According to DFT (LDA), Te-doped anatase TiO2 (1 Te replacing Ti per 8 f.u.) (space group P-42m, zero stress, ideal anatase axes with a ≤ b) (remark: the same calculation in r2SCAN+rVV10 missed its lab check; functionals disagree on whether it's polar; the gap is narrow, which makes responses unsure) has a relative weight of the soft mode in the phonon part of the permittivity (E ∥ a) of 0.36, a fraction of the b-axis ionic permittivity due to the soft mode of 0.36 and a ratio of the soft-mode dielectric strength to the ionic permittivity along c of 0.26.